1. ScYF6 [P-3m1]: PBE E_form -4.0 eV atom⁻¹
2. tungsten trisulphide [P6/mmm]: PET-OMat-S (machine-learned potential) E_form 0.0 eV atom⁻¹
3. NiPtFe2B2 [Fmm2]: PBE E_form -0.2 eV atom⁻¹
4. Pd6LiNa [C2/m]: r2SCAN E_form -0.1 eV atom⁻¹
5. BaSrTi2O6 [Cm]: WC (remark: doubtful: it includes the strain energy of another functional's geometry) E_form -3.2 eV atom⁻¹
6. CuNaH2O2 [P-4m2]: MACE-MPA-0 (machine-learned potential) E_form -1.0 eV atom⁻¹
7. FeBi2ScO6 [R3]: PBE E_form -1.7 eV atom⁻¹
8. InAlS3 [R32]: MACE-MPA-0 (machine-learned potential) E_form -0.7 eV atom⁻¹
9. LiHg5O3F5 [R3m]: vdW-DF2 E_form -1.4 eV atom⁻¹
10. SrAg2Zn2 [I4/mmm]: PBEsol E_form -0.2 eV atom⁻¹
11. SnSi4CGe4 [Imm2]: r2SCAN E_form 0.2 eV atom⁻¹
12. ZrHf3CN3 [Pmm2]: LAK (remark: doubtful: it includes the strain energy of another functional's geometry) E_form -1.7 eV atom⁻¹
13. GaFe2Mg3 [Fd-3m]: PBE E_form -0.1 eV atom⁻¹
14. Zr2GaTlO6 [Amm2]: SevenNet-0 (machine-learned potential) E_form -2.3 eV atom⁻¹
15. Cd2SeTe [R3m]: PBEsol+D3(BJ) E_form -0.3 eV atom⁻¹
16. CsCl-type PdCa [Pm-3m]: RPBE E_form -0.7 eV atom⁻¹
17. Ti2ZrHfO8 [Pmmm]: LDA (remark: doubtful: it includes the strain energy of another functional's geometry) E_form -3.6 eV atom⁻¹
18. Hf3ZrN4 [Pm-3m]: revPBE E_form -1.6 eV atom⁻¹
19. MoNbS4, isolated sheet: PBEsol E_form -1.0 eV atom⁻¹
20. antiperovskite Sc3InN [Pm-3m]: PBEsol E_form -1.2 eV atom⁻¹
21. BiRuO3 [R3m]: PBEsol E_form -0.9 eV atom⁻¹
22. ReHfS2Se2 [P3m1]: PBE+D3(BJ) E_form -0.8 eV atom⁻¹
23. Zn5HgS6 [P3m1]: r2SCAN (remark: doubtful: it includes the strain energy of another functional's geometry) E_form -0.9 eV atom⁻¹
24. AlGa2PAs2 [Imm2]: BLYP+D3 (remark: doubtful: it includes the strain energy of another functional's geometry) E_form -0.6 eV atom⁻¹